DFT results

ωB97M-V//ωB97X-D3(BJ) predicts that the gas-phase abstraction Al(CH3CH(CH3)O)(CH3)2 + CH3 → Al(CH3CH(CH3)O)(CH2)(CH3) + CH4 has a transmission coefficient κ (Eckart tunneling, highest TS, 100 °C) of 9.2, a transmission coefficient κ (Eckart tunneling, highest TS, 200 °C) of 3.6, a transmission coefficient κ (Eckart tunneling, highest TS, 300 °C) of 2.3 and a transmission coefficient κ (Eckart tunneling, highest TS, 400 °C) of 1.8.

r²SCAN+rVV10//rev-vdW-DF2 predicts that the reaction cyclo[CH2CH2CH2CH2CH]* → cyclo[CH2CH2CH2CHCH]* + H* on Si/Ti-terminated Ti5Si3(0001) (remark: not checked against measurements; run without spin, with rev-vdW-DF2's change with spin added; the program warned about an electronic state) has an energy change of the surface reaction, each species adsorbed on its own of -0.75 eV.

DD-RSH-CAM gives a F atom occupying an O lattice site (F(O)) in Si2ON2 (Cmc2_1, no. 36) a d_min(F–Si), q = +1 of 1.77 Å, a displacement of F from the lattice site in charge state +1 of 0.05 Å, a d_min(F–Si), q = -1 of 1.71 Å and a displacement of F from the lattice site in charge state -1 of 1.61 Å.

ωB97M-V/SMD//B3LYP-D4 predicts that the aqueous cleavage of the Si-O bond of SiF3-OSiH3 (a cluster model of SiO2) by H2F3⁻ (3 further explicit waters, etchant at 1 mol/L, associative path) (remark: this method missed its lab check) has an electronic energy of the entrance-channel complex relative to the separated-reactant asymptote of -39.5 kJ/mol, a ΔE_elec of TS1 (Si-F formation) vs. separated reactants of -41.8 kJ/mol, an electronic energy change from the separated reactants to the first intermediate (adduct) of -89.0 kJ/mol, an electronic energy of the second transition state relative to the separated reactants (Si-F forms and 3 H transfers) of -70.2 kJ/mol, an electronic energy of the adduct intermediate IM2 with respect to the separated reactants of -113.9 kJ/mol and an electronic energy of the third saddle point (H transfer) relative to the separated-reactant limit of -114.7 kJ/mol.

r²SCAN gives La,F-codoped polar orthorhombic ZrO2 (Pca2₁) with La on 3.12% of cation sites and F on 1.56% of anion sites (relaxed lattice parameters and positions (zero stress), one Zr31LaO63F SQS, no configurational averaging) (remark: not checked against measurements) a unit-cell edge length a of 5.304 Å, a lattice parameter b of 5.094 Å and a lattice parameter c of 5.121 Å.

r²SCAN+rVV10 gives a free-standing (111) film of 5 cation layers cut from polar orthorhombic (Pca21) Hf0.5Zr0.5O2 (polar axis c, Hf and Zr in alternate planes, at +3% biaxial strain, bare) (remark: not checked against measurements) a fraction of the bulk polar displacement present at the slab centre, along the bulk polar direction of 72 %, a mid-film cation–anion polar displacement (in-plane magnitude) of 0.177 Å and a polar shift of the cation sublattice against the anion sublattice at the slab center, toward the positive face of 0.041 Å.

r²SCAN predicts that P at the Cu/TaN coincidence phase boundary, (111) plane of Cu against the N-terminated (0001) plane of WC-type TaN (one impurity atom per 0.66 nm², near-coincidence match of 4:3 surface cells, in-plane rotation 30°, misfit accommodated by straining TaN -0.6% and -0.6%) (remark: not checked against measurements; an idealized interface, with no sites tried inside the TaN; the fracture surfaces are metastable) has a free-surface segregation energy of a substitutional solute in bulk copper, segregated to the TaN fracture surface (negative if bound) of -1.45 eV.

harmonic transition-state theory on rev-vdW-DF2 gives the reaction Mo((CH3)3CN)2(N(CH3)2)2* → Mo((CH3)3CN)2(CH3NCH2)(N(CH3)2)* + H* on Mo(110) precovered with 3.4 N(CH3)2 per nm² (1.75 nm² cell) (remark: this method missed its lab check on clean surfaces' barriers; the layer rearranges into a higher form than its reference, and a lower one may exist; may be too fast, as any rise to the separated fragments isn't counted) a log₁₀ of the forward rate constant k_f (s⁻¹) at 200 °C of -4.5, a log₁₀ of the forward rate constant k_f (s⁻¹) at 300 °C of -2.9, a log₁₀ of the forward rate constant k_f (s⁻¹) at 400 °C of -1.7 and a decadic logarithm of the reactive sticking coefficient at 300 °C in the absence of blocking by the layer of -17.9.

r²SCAN-D4//ωB97X-D3(BJ) predicts that the gas-phase ion-pair formation e⁻ + Me-amd → CH3NC(CH3)NCH2⁺ + H⁻ + e⁻ (parent molecule: the neutral radical of the N,N'-dimethylacetamidinato ligand) (remark: not checked against measurements) has a thermodynamic threshold energy at 0 K of 9.27 eV.

B3LYP-D4/C-PCM with 12 explicit outer waters gives the aqueous [TeO(OH)2(H2O)] complex (seesaw geometry, singlet state) an average Te–O(oxo) bond length of 1.868 Å, an average Te–O(hydroxide) bond length of 1.979 Å, an average Te–O distance to the coordinated water molecules of 2.515 Å, a total number of HBs donated to the outer solvating waters of 4 and a number of solute–outer water hydrogen bonds with the solute as acceptor of 4.

LAK on r²SCAN geometries predicts that a Ga atom (neighbours O at 1.83, 1.84 and 1.91 Å; H at 1.58 Å; nearest metal Ga at 3.04 Å; 1.58 Å from the defect) at an O vacancy holding one H (charge 0; as H on metal; the missing O was bonded to 3 Ga; nearest metals Ga at 2.2 Å, Ga at 2.4 Å, Ga at 2.6 Å, Ga at 3.1 Å and Ga at 3.3 Å) in amorphous Ga2O3 (remark: a learned potential made the glass; this form is never the stable one in HSE06) has an atomic s spin population ρ_s in the PAW sphere of 0.001 electrons, a p-projected spin density integrated over the atomic PAW sphere of 0.008 electrons and a d-projected spin population within the atomic PAW sphere of 0.000 electrons.

HSE06 on r²SCAN geometries gives a Zn atom (neighbours O at 1.90, 1.97 and 1.99 Å; nearest metal Zn at 2.90 Å; 1.99 Å from the defect) with the most spin in its sphere at an O vacancy (charge +1; the missing O was bonded to 4 Zn; nearest metals Zn at 2.0 Å, Zn at 2.0 Å, Zn at 2.1 Å, Zn at 2.2 Å and Zn at 2.8 Å) in gallium zinc oxide (amorphous, 1 Ga per 5 Zn) (remark: not checked against measurements; a learned potential made the glass; it may ionize in a larger cell; the isotropic part lacks core polarization; this form is never the stable one in HSE06) an isotropic ⁶⁷Zn hyperfine coupling constant of 150 MHz, a smallest-magnitude principal component of the zinc-67 hyperfine interaction of 144 MHz, an intermediate-magnitude ⁶⁷Zn A-tensor principal component of 145 MHz and a ⁶⁷Zn hyperfine tensor eigenvalue of greatest magnitude of 161 MHz.

r²SCAN+rVV10 predicts that tetragonal (P42/nmc) ZrO2 with Y on 6.25% of the cation sites and Ta on 6.25% of the cation sites (stress-free, one quasi-random Zr28Y2Ta2O64 cell) (remark: not checked against measurements) has a B_H of 185 GPa and a Hill shear modulus, G_H of 67 GPa.

ωB97X-D3(BJ) gives gaseous Nb(vinyl)Cl4 (name: tetrachloro(vinyl)niobium) a distance from central Nb to ligand C of 2.115 Å, a min. Nb-Cl distance (centre to ligand) of 2.262 Å, a longest Nb–Cl distance from the central atom to a ligand of 2.307 Å, a minimum bond angle θ(C–Nb–Cl) of 82 °, a largest ∠C–Nb–Cl of 120 ° and a smallest angle subtended at niobium by two bonded chlorine atoms of 93 °.

PBEsol gives the surface step with line direction [1-10] on the (110) plane of NiAl (Pm-3m, no. 221) (1 ML step without reconstruction, from vicinal (5 5 -1) (w_terrace = 14.3 Å), 2nd most stable step-edge termination at mid-range μ in PBEsol, CN_min = 7 (Ni), ΔN_Al = −0.5 per period referenced to bulk and terraces, site average over 10-coordinate Ni, neighbour cutoff 2.98 Å) an atomic shift from the bulk-truncated position perpendicular to the vicinal plane (positive toward the vacuum) of -0.12 Å, a mean signed deviation of bond lengths from their bulk values of -1.6 % and an occupied d-band center relative to the Fermi level of -1.97 eV.

r²SCAN+rVV10//rev-vdW-DF2 gives solid Hf(C12H20N)(C7H7) (C12H20N has SMILES CC(C)(C)c1ccc(C(C)(C)C)[n-]1, C7H7 has SMILES C1=CC=C[CH-]C=C1) (molecular crystal, space group P21/c, 4 formula units per primitive cell, hypothetical packing copied from the Zr analogue) (remark: the same calculation in rev-vdW-DF2 missed its lab check on differences between like compounds) a sublimation energy excluding zero-point and thermal contributions of 127.1 kJ/mol and a sublimation enthalpy at 298 K, estimated as the static lattice energy magnitude minus 2RT of 122.2 kJ/mol.